First-principles data

We ran HSE06 on r2SCAN geometries on an O vacancy (charge +1; the missing O was bonded to 1 In and 3 Zn; nearest metals Zn at 1.9 Å, Zn at 2.0 Å, In at 2.2 Å, Zn at 2.4 Å and Ga at 3.4 Å) in amorphous InGaZnO4 (remark: not checked against measurements; a learned potential made the glass; it may ionize in a larger cell; this form is never the stable one in HSE06) and found that its standard deviation of the whole ESR pattern from In, Ga and H hyperfine splittings is 538.2 mT, its standard deviation of the whole ESR pattern from In, Ga and H hyperfine splittings (without the nucleus that adds most) is 29.4 mT and its participation ratio of the spin (as a share of a cell of about 170 atoms) is 0.036.